ZrCuSi in Pnma, orthorhombic / r2SCAN / orientation-averaged linear expansion coefficient α(300 K): 9.4 10⁻⁶/K / mean CLTE, 300 K to 1000 K: 10.2 10⁻⁶/K / full-QHA average linear expansion coefficient α at 300 K: 9.9 10⁻⁶/K / thermal expansivity due to electrons: 0.1 10⁻⁶/K / thermodynamic Gruneisen parameter (300 K): 1.76 / isochoric temperature derivative of pressure at 300 K: 4.3 MPa/K
RbCo2Se3 in Cmcm / r2SCAN / centroid of the Rb-projected phonon DOS: 58 cm^-1 / centroid of the Co-projected phonon DOS: 192 cm^-1 / centroid of the Se-projected phonon DOS: 133 cm^-1
ordered Mg$_{0.5}$Zn$_{0.5}$O in Pna2$_1$, orthorhombic, p-type conduction / HSE06+SOC / Seebeck coefficient at 300 K and a carrier concentration of 1e+18 cm⁻³: 677 μV K⁻¹ / Seebeck coefficient at 300 K and a carrier concentration of 1e+19 cm⁻³: 480 μV K⁻¹ / Seebeck coefficient at 300 K and a carrier concentration of 1e+20 cm⁻³: 295 μV K⁻¹ / Seebeck coefficient at 300 K and a carrier concentration of 1e+21 cm⁻³: 148 μV K⁻¹
CaNbF$_6$ in P$\bar{1}$, triclinic / r2SCAN and HSE06 / ε$_∞$: 1.92 / ionic dielectric constant ε$_{ion}$: 3.43 / refractive index: 1.39 / optical anisotropy Δn: 0.008 / reflectivity below the band gap: 0.026 / electronic polarizability α$_e$: 8.45 Å³ per formula unit
Mg$_4$NiO$_5$ in C2/m, monoclinic, absolute temperature 600 K / r2SCAN+U / ω at 50% κ$_{ph}$ accumulation (100 nm grains): 175 cm^-1 / ω at 90% κ$_{ph}$ accumulation (100 nm grains): 427 cm^-1
BaZn(SO$_4$)$_2$ in P$\bar{3}$, trigonal, absolute temperature 300 K / r2SCAN / lattice thermal conductivity along the a axis within a single 100 nm grain: 1.6 W/m-K / lattice thermal conductivity along the b axis within a single 100 nm grain: 1.6 W/m-K / lattice thermal conductivity along the c axis within a single 100 nm grain: 1.2 W/m-K
Ga$_2$GeO$_4$F$_2$ in Pnma, orthorhombic / r2SCAN / maximum phonon wavenumber: 857 cm^-1 / highest LO phonon frequency at Γ: 856 cm^-1 / average phonon frequency: 388 cm^-1 / θ$_D$ (from mean phonon frequency): 745 K / width of the largest phonon bandgap: 82 cm^-1 / E$_{ZPE}$: 72.2 meV atom⁻¹
Cu$_2$WO$_4$ in P$\bar{1}$, triclinic, absolute temperature 300 K / r2SCAN / ω at 50% κ$_{ph}$ accumulation (100 nm grains): 40 cm^-1 / ω at 90% κ$_{ph}$ accumulation (100 nm grains): 240 cm^-1